Compound, Space group, System, Method, Remark, Result
Ca2PtSnO6, P2_1/c, point defect Ca_Pt, r2SCAN with HSE06 band edges, further charges may be stable, ε(−/2−) − Ev 0.68 eV; Ec − ε(−/2−) 2.07 eV
A-type Y2O3, -, "point defect O_i, in the growth that favours it most", r2SCAN with HSE06 band edges, -, formation energy with the Fermi level at midgap 1.08 eV
2H-WS2, -, "point defect S_i, in the growth that favours it most", r2SCAN+rVV10 with HSE06 band edges, further charges may be stable, formation energy with the Fermi level at midgap 2.84 eV
β-Si3N4, -, "point defect S_N, site 2c at 1/3 2/3 0.25", r2SCAN with HSE06 band edges, -, ε(+/−) − Ev 3.95 eV; Ec − ε(+/−) 1.82 eV
Zn4TeSe3, P-43m, "F on Te's site, in the growth that favours it most", r2SCAN+rVV10 with HSE06 band edges, -, E_form at the VBM (q = +1) 0.23 eV; E_form at the VBM (q = 0) 2.22 eV; E_form at the VBM (q = -1) 3.44 eV
CuAu-I ordered InGaAs2, P-4m2, "v_Ga-Si_Ga complex, an ordered alloy", DFT-r2SCAN, Si_Ga–v_Ga(-2) can rearrange into a lower defect; Si_Ga–v_Ga can rearrange into a lower defect, minimum energy found with respect to the nearest pair for charge -2 and defect–defect distance 5.87 Å 0.26 eV; minimum energy found with respect to the nearest pair for charge -2 and defect–defect distance 5.92 Å 0.29 eV
wurtz-stannite Cu2MgSiS4, -, point defect Cu_Mg, DD-RSH-CAM, -, ε(+/0) − Ev 0.49 eV; Ec − ε(+/0) 3.33 eV; ε(0/−) − Ev 1.24 eV; Ec − ε(0/−) 2.59 eV
A-La2O3, -, N_O-Ge_La complex, PBE0, Ge_La–N_O(+6) may not be converged; the host may rearrange around N_O(+5); N_O(+5) may not be converged, Eb for Ge_La^{+} + N_O^{5+} -> (Ge_La-N_O)^{6+} (> 0 is attractive) 0.85 eV